amorphous hydrogenated silicon carbonitride (a-SiCN:H) containing 21 at.% hydrogen (Si46N32C26H28 model), reaction Si-N + HCl → Si-Cl + H-N of one molecule with one Si-N bond, single representative site, d(Si–N) = 1.73 Å, attacked Si coordination: 2 N + 2 C, leaving N coordination: 3 Si, ∠Si–N–Si = 121° and 122° to the breaking bond by PBE0-D3(BJ) on r2SCAN+rVV10 geometries (remark: not checked against measurements; the glass is a bond-switching model; this glass's gap and easiest reactions may be those of defects) → initial-state energy (molecule next to the bond) referenced to the free gas and the bare glass 0.81 eV
diamond(100)-(2×1), with one H on each dimer atom, etch step F2(g) → 2 F (near the surface, with no covalent bond to it), with none of the surface's bonds parted, where those two aren't free atoms, but lie 2.0 Å apart as the molecule's anion (the first reaction of F2 near the C-C back bond of (*C)2(*CH)CH), 1.01 nm² cell by rev-vdW-DF2//r2SCAN+rVV10 (remark: not checked against measurements; the gas has taken charge in one state, which semilocal DFT tends to put too low) → reaction energy with the separated reactants as the zero of energy -0.57 eV
hydroxylated α-quartz SiO2(0001) (9.7 geminal OH/nm²), S atom (bonded to O of the surface; accepting an H bond from O) of adsorbed atomic S, surface concentration Γ = 0.70 nm⁻² by HSE06 ΔSCF on r2SCAN+rVV10 geometries (remark: its lab check passed, but had no case like this; at best metastable, as a reacted form is lower) → S 2p3/2 binding energy (referenced to the vacuum level of the adsorbate-free surface, calibrated to one measured line) 168.14 eV
surface-hydroxylated m-ZrO2(-111) (4.5 OH_br/nm²), surface O atom (bonded to Zr, and to Zr of the adsorbate; accepting an H bond from O; 0.5 Å above the adsorbate-free surface's top heavy atom) beside the adsorbed product of the step O-H* + O-Zr(C5H5)(NMe2)2* → (O)2Zr(C5H5)(NMe2)* + HNMe2 (earlier: ZrCp(NMe2)3 binds at O-H and loses NMe2 as HNMe2), surface concentration Γ = 0.75 nm⁻² by r2SCAN ΔSCF on r2SCAN+rVV10 geometries (remark: its lab check passed, but had no case like this; the product may have lower forms) → O 1s binding energy (referenced to the vacuum level of the adsorbate-free surface, calibrated to one measured line) 533.71 eV, ΔBE(O 1s) vs. the substrate peak -0.95 eV, O 1s BE shift from the substrate line (initial-state part only) -0.90 eV, final-state (screening) contribution to the O 1s binding energy shift from the substrate line -0.05 eV
amorphous In-Ga-Zn oxide (In:Ga:Zn = 3:1:1), Ga atom (with a share of the trapped electrons; neighbours O at 1.88, 1.90 and 1.96 Å; nearest metal In at 2.71 Å; 1.75 Å from the defect) at an O vacancy with one H 2.7 Å away (charge -1; as H on metal; the missing O was bonded to 2 In and 1 Ga; the metals nearest to the vacant site are In at 1.5 Å, Ga at 1.7 Å, In at 2.9 Å, Zn at 3.2 Å and In at 3.3 Å) by HSE06 ΔSCF on r2SCAN geometries (remark: not checked against measurements; a learned potential made the glass; metals trap two of the electrons, and in HSE06 such forms are almost never as stable as charge +1; includes a lasting rearrangement of the glass; without the cell's charged background, about 0.2 eV higher per unit of positive charge) → Ga 2p chemical shift in binding energy, referenced to the average of all Ga sites in the defect-free film -0.14 eV
elementary step HCHO* → CH2* + O* over Mo(110) in the presence of 1.7 adsorbed PhEt molecules per nm², 1.75 nm² cell, PhEt: ethylbenzene by optB88-vdW//rev-vdW-DF2 (remark: the same calculation in rev-vdW-DF2 missed its lab check on clean surfaces' barriers; the search may have missed a lower arrangement of the layer; the clean surface's cell may differ in width) → transition-state energy relative to that on the clean surface, both referenced to the gas phase 0.05 eV
aqueous redox couple [GeF(OH)5]²⁻/[GeOF(OH)]²⁻, written as [GeF(OH)5]²⁻ + 2 H⁺ + 2 e⁻ ⇌ [GeOF(OH)]²⁻ + 3 H2O by PBE0-D3(BJ)/SMD//B3LYP-D4 with no outer waters (remark: the same calculation in ωB97M-V/SMD missed its lab check; the method's mean absolute error on like measurements is 0.38 V) → standard potential E° vs. SHE -0.36 V
the reaction Si2H6* → 2 SiH3* on Ir(111) precovered with 3.1 acac per nm², 1.61 nm² cell, acac: acetylacetonate by harmonic transition-state theory on rev-vdW-DF2 (remark: this method missed its lab check on clean surfaces' barriers; it may split as it lands; the layer has a lower arrangement that the search missed; the layer rearranges into a higher form than its reference, and a lower one may exist; the search may have missed a lower arrangement of the layer; the path may rise further; only an estimate, as no saddle converged) → log10(kf/s⁻¹) at 200 °C 5.2, log10(kf/s⁻¹) at 300 °C 6.2, log10(kf/s⁻¹) at 400 °C 6.9
interstitial H in amorphous In-Ga-Zn oxide (In:Ga:Zn = 10:1:1), Fermi level at the conduction band minimum, against ½H2 by r²SCAN (remark: a learned potential made the glass; not checked against measurements) → std. dev. of ΔEf among defect sites (charge state -1, only hydride sites kept at -1) 0.38 eV
orthorhombic Sb2S3, Na-for-Sb substitution (Na_Sb), 4c Wyckoff site, 6-fold coordinated by sulfur at 2.84 Å on average, optimal growth conditions for incorporation, sodium and antimony chemical potentials of -2.45 and -0.8 eV relative to the pure elements by r2SCAN+rVV10 with HSE06 band edges (remark: a lower state may be missing; not checked against measurements) → energy of formation for net charge 0 with the electron chemical potential at the VBM 0.82 eV, energy of formation for net charge -2 with the electron chemical potential at the VBM 1.90 eV, ΔHf (EF = E_VBM + Eg/2) 0.07 eV
bare Ag(111) surface, ordered monolayer of the phosphonic acid C8H19O3P (R-PO(OH)2 → RPO3* + H2, R = octyl), Γ = 4.63 molecules nm⁻², 1/cell by rev-vdW-DF2 (remark: this kind of calculation missed its lab check; such tilts were far too large) → inclination of the molecular tails to the surface normal 39 deg
La2Si2O7 glass, reaction Si-O + CH3OH → Si-OCH3 + H-O of one molecule with one Si-O bond, at one typical 1.66 Å bond of the attacked SiO4 unit, leaving O shared by 2 Si with a bond angle of 118°, molecule adjacent prior to reaction by r2SCAN+rVV10 (remark: a learned potential made the glass; other bonds change too) → Si···O separation of the attacked centre and the leaving atom 1.67 Å, Si–O distance (attacked atom to the molecule's O) 2.80 Å, r(O_mol···H_transferred) 0.97 Å, leaving O–transferred H separation 1.84 Å